Computed values

With RPBE-D3//r2SCAN+rVV10, we obtain for CHF3 adsorbed on fluorinated monoclinic ZrO2(-111), with 18.0 F per nm² (coverage 0.75 per nm², intact) (remark: not checked against measurements; the surface is metastable, as it has a lower form) an adsorption energy (negative if bound) of -0.06 eV.

With ωB97M-V//r2SCAN+rVV10, we obtain for the reaction Y* + 3 F* + HCOOH(g) → Y vacancy + YF2(HCOO)(g) + HF(g) at a top Y atom (originally bonded to 8 F) on YF3(010) (A = 1.66 nm² per surface cell) (remark: r2SCAN+rVV10 missed its lab check on which materials etch) an overall reaction energy per atom removed of 6.25 eV.

Calculations on CHCC adspecies on the Al termination of Al3Ta(110) with optB88-vdW//rev-vdW-DF2 (remark: the same calculation in rev-vdW-DF2 missed its lab check) yield a formation energy (against CH4(g) and H2(g)) of 3.97 eV.

Calculations on the gas-phase reaction SiMe3(NEt2) → SiMe3 + NEt2 with ωB97M-V//PBE0-D3(BJ) (remark: not checked against measurements) yield a bond dissociation enthalpy at 298 K of 399.6 kJ/mol, a Gibbs energy of reaction at 298 K and 1 bar of 343 kJ/mol, a Gibbs energy of reaction at 500 K and 1 bar of 304 kJ/mol and a Gibbs energy of reaction at 700 K and 1 bar of 265 kJ/mol.